With r²SCAN+rVV10//rev-vdW-DF2, we obtain for the overall reaction MoCl5(g) + (5/4) SiH4(g) → Mo(s) + (5/4) SiCl4(g) + (5/2) H2(g) (remark: this method missed its lab check, putting depositions too far uphill) a ZPE-uncorrected reaction energy (electronic energies only) of -3.38 eV, a ΔrG at 200 °C, pi = 1 bar for every gas of -4.05 eV, a ΔrG at 300 °C, pi = 1 bar for every gas of -4.17 eV and a ΔrG at 400 °C, pi = 1 bar for every gas of -4.30 eV. With rev-vdW-DF2, we obtain for the reaction 5 Ni(dmap)2(g) + 13 Al(C2H5)3(g) → Ni5Al3(s) + 10 Al(C2H5)2(dmap)(g) + 19/2 C2H4(g) + 19/2 C2H6(g) (dmap: 1-dimethylamino-2-propoxide) (remark: this method missed its lab check, putting depositions too far uphill) a ZPE-uncorrected reaction energy (electronic energies only) of -23.80 eV, a ΔrG at 200 °C, pi = 1 bar for every gas of -29.62 eV, a ΔrG at 300 °C, pi = 1 bar for every gas of -30.78 eV and a ΔrG at 400 °C, pi = 1 bar for every gas of -31.90 eV. With rev-vdW-DF2, we obtain for the reaction Ti(CH3)2Cp2(g) + 11 AlH3(N(CH3)3)(g) → Al3Ti(s) + AlCp(g) + 7 AlH2(CH3)(g) + 11 N(CH3)3(g) + 9/2 H2(g) (remark: this method missed its lab check, putting depositions too far uphill) a ZPE-uncorrected reaction energy (electronic energies only) of 4.96 eV, a ΔrG at 200 °C, pi = 1 bar for every gas of -4.00 eV, a ΔrG at 300 °C, pi = 1 bar for every gas of -5.79 eV and a ΔrG at 400 °C, pi = 1 bar for every gas of -7.57 eV. With rev-vdW-DF2, we obtain for the reaction MoH2Cp2(g) + 7 NH3(g) → MoN(s) + 2 C2H2(g) + 6 HCN(g) + 23/2 H2(g) (remark: this method missed its lab check, putting depositions too far uphill) a ZPE-uncorrected reaction energy (electronic energies only) of 16.18 eV, a ΔrG at 200 °C, pi = 1 bar for every gas of 6.05 eV, a ΔrG at 300 °C, pi = 1 bar for every gas of 4.48 eV and a ΔrG at 400 °C, pi = 1 bar for every gas of 2.89 eV. With RPBE//rev-vdW-DF2, we obtain for WOF4(g) + 2 H2O(g) → W(s) + 3/2 O2(g) + 4 HF(g) (remark: this method missed its lab check, putting depositions too far uphill) a ZPE-uncorrected reaction energy (electronic energies only) of 9.16 eV, a ΔrG at 200 °C, pi = 1 bar for every gas of 7.43 eV, a ΔrG at 300 °C, pi = 1 bar for every gas of 7.10 eV and a ΔrG at 400 °C, pi = 1 bar for every gas of 6.77 eV. With optB88-vdW//rev-vdW-DF2, we obtain for the reaction Ir(hfac)(CO)2(g) + Zn(C2H5)2(g) → Ir(s) + Zn(C2H5)(hfac)(g) + C2H4(g) + 2 CO(g) + 1/2 H2(g) (hfac: hexafluoroacetylacetonate) (remark: this method missed its lab check, putting depositions too far uphill) a ZPE-uncorrected reaction energy (electronic energies only) of 1.21 eV, a ΔrG at 200 °C, pi = 1 bar for every gas of -0.75 eV, a ΔrG at 300 °C, pi = 1 bar for every gas of -1.11 eV and a ΔrG at 400 °C, pi = 1 bar for every gas of -1.47 eV. Calculations on the reaction 1/4 ZrSi2(s) + SiH3Cl(g) → 3/2 Si(s) + 1/4 ZrCl4(g) + 3/2 H2(g) with rev-vdW-DF2 (remark: this method missed its lab check, putting depositions too far uphill) yield a ZPE-uncorrected reaction energy (electronic energies only) of -0.36 eV, a ΔrG at 200 °C, pi = 1 bar for every gas of -0.72 eV, a ΔrG at 300 °C, pi = 1 bar for every gas of -0.78 eV and a ΔrG at 400 °C, pi = 1 bar for every gas of -0.85 eV. Calculations on the reaction ZrCpCl3(g) + 2 SiH4(g) → ZrSi2(s) + CpH(g) + 2 H2(g) + 3 HCl(g) with optB88-vdW//rev-vdW-DF2 (remark: this method missed its lab check, putting depositions too far uphill) yield a ZPE-uncorrected reaction energy (electronic energies only) of 3.71 eV, a ΔrG at 200 °C, pi = 1 bar for every gas of 1.99 eV, a ΔrG at 300 °C, pi = 1 bar for every gas of 1.65 eV and a ΔrG at 400 °C, pi = 1 bar for every gas of 1.31 eV. Calculations on the reaction CoCp2(g) + 20 N2O(g) → Co(s) + 10 CO2(g) + 5 H2(g) + 20 N2(g) with RPBE//rev-vdW-DF2 (remark: this method missed its lab check, putting depositions too far uphill) yield a ZPE-uncorrected reaction energy (electronic energies only) of -48.48 eV, a ΔrG at 200 °C, pi = 1 bar for every gas of -59.49 eV, a ΔrG at 300 °C, pi = 1 bar for every gas of -61.44 eV and a ΔrG at 400 °C, pi = 1 bar for every gas of -63.44 eV. Calculations on the reaction Ni(iPr-dad)2(g) + 24 H2O(g) → Ni(s) + 12 CO2(g) + 4 HCN(g) + 38 H2(g) (iPr-dad: 1,4-diisopropyl-1,4-diazabutadiene) with r²SCAN+rVV10//rev-vdW-DF2 (remark: this method missed its lab check, putting depositions too far uphill) yield a ZPE-uncorrected reaction energy (electronic energies only) of 24.36 eV, a ΔrG at 200 °C, pi = 1 bar for every gas of 0.52 eV, a ΔrG at 300 °C, pi = 1 bar for every gas of -2.93 eV and a ΔrG at 400 °C, pi = 1 bar for every gas of -6.48 eV. Calculations on the reaction TiCl4(g) + 2 (CH3)3CNH2(g) → TiN(s) + CH3C(CH2)CH3(g) + CH3C(CH3)NH(g) + CH3(g) + 4 HCl(g) with optB88-vdW//rev-vdW-DF2 (remark: this method missed its lab check, putting depositions too far uphill) yield a ZPE-uncorrected reaction energy (electronic energies only) of 5.53 eV, a ΔrG at 200 °C, pi = 1 bar for every gas of 2.07 eV, a ΔrG at 300 °C, pi = 1 bar for every gas of 1.49 eV and a ΔrG at 400 °C, pi = 1 bar for every gas of 0.91 eV. With r²SCAN+rVV10//rev-vdW-DF2, we obtain for the reaction 1/2 [Cu(Me-amd)]2(g) + 1/4 O2(g) → Cu(s) + 2/3 HMe-amd(g) + 1/3 CH3NC(CH3)NCO(g) + 1/6 H2O(g) (HMe-amd: N,N'-dimethylacetamidine, Me-amd: N,N'-dimethylacetamidinate) (remark: this method missed its lab check, putting depositions too far uphill) a ZPE-uncorrected reaction energy (electronic energies only) of -1.35 eV, a ΔrG at 200 °C, pi = 1 bar for every gas of -1.77 eV, a ΔrG at 300 °C, pi = 1 bar for every gas of -1.86 eV and a ΔrG at 400 °C, pi = 1 bar for every gas of -1.94 eV.